DFT results

## IrSi (Pnma, #62), Ag diffusing by the vacancy mechanism, Si sublattice, paired with V_Si, lattice parameters b < a < c
PBEsol on r2SCAN geometries results
remark: not checked against measurements; activation energies built on it missed their lab check
migration barrier (along [010]): 1.07 eV
upper bound on the migration barrier (in all three dimensions): 2.24 eV
top of the highest hop in which the guest moves (above the lowest guest-vacancy pair): 0.27 eV

## cubic BAs (F-43m, #216), Ti interstitial migration, path: the lowest for long-range travel, charge 0
HSE06 results
remark: not checked against measurements
migration barrier: 2.96 eV
migration volume (positive if pressure raises the barrier): 7.2 Å³
slope of the migration barrier with tensile biaxial strain in the (001) plane (minimum over orientations): -147 meV/%
slope of the migration barrier with tensile biaxial strain in the (001) plane (maximum over orientations): -65 meV/%
slope of the migration barrier with tensile strain under uniaxial stress along [110] (minimum over orientations): -186 meV/%
slope of the migration barrier with tensile strain under uniaxial stress along [110] (maximum over orientations): 69 meV/%

## diffusion of the pair of substitutional As and a vacancy on Si sites along the Σ5 (001) twist grain boundary in diamond-cubic Si, charge 0
r²SCAN results
remark: not checked against measurements; the saddle's electronic state is unsure
migration barrier (along [310]): 2.19 eV
migration barrier in the easiest direction minus the bulk's: 1.05 eV
migration barrier in the easiest direction minus the bulk's, plus the segregation energy: -1.00 eV

## TiB2 (P6/mmm), Li migration by the vacancy mechanism, on Ti's site, paired with a vacancy of Ti
RPBE on r2SCAN geometries results
remark: not checked against measurements; activation energies built on it missed their lab check
migration barrier (within the (001) plane): 4.76 eV
upper bound on the migration barrier (in all three dimensions): 8.17 eV
top of the highest hop in which the guest moves (above the lowest guest-vacancy pair): 1.59 eV

## diffusion of the interstitial O along the coincidence interface of NiAl(110) with N-terminated wurtzite AlN(000-1), surface cell ratio 8:11, misorientation 12.4°, ε1 = 3.7% and ε2 = -2.7% in AlN
RPBE results
remark: the same calculation in r2SCAN missed its lab check; an idealized interface; some host atoms leave their sites in the lowest form
migration barrier (along [001]): 2.01 eV
migration barrier (along [1-10]): 1.24 eV
migration barrier in the easiest direction minus the bulk's: 1.15 eV
migration barrier in the easiest direction minus the bulk's, plus the segregation energy: -1.64 eV

## Pd2Si (P-62m, #189), Ta diffusing by the vacancy mechanism, Pd-site substitutional–vacancy pair, vacancy also on the Pd site
r²SCAN results
remark: not checked against measurements; activation energies built on it missed their lab check
migration barrier (along [001]): 1.65 eV
upper bound on the migration barrier (in all three dimensions): 1.84 eV
top of the highest hop in which the guest moves (above the lowest guest-vacancy pair): 1.55 eV

## TiSi2 (Cmcm), Ni migration by the vacancy mechanism, on Si's site, paired with a vacancy of Si, axes a < c < b
PBEsol on r2SCAN geometries results
remark: not checked against measurements; activation energies built on it missed their lab check
migration barrier (within the (010) plane): 1.36 eV
upper bound on the migration barrier (in all three dimensions): 2.41 eV
top of the highest hop in which the guest moves (above the lowest guest-vacancy pair): 1.36 eV

## TiRu (Pm-3m, #221), Cd diffusing by the vacancy mechanism, Ru-site substitutional–vacancy pair, vacancy also on the Ru site
PBEsol on r2SCAN geometries results
remark: not checked against measurements; an upper bound; activation energies built on it missed their lab check
migration barrier (in all three dimensions): 3.99 eV
top of the highest hop in which the guest moves (above the lowest guest-vacancy pair): 1.58 eV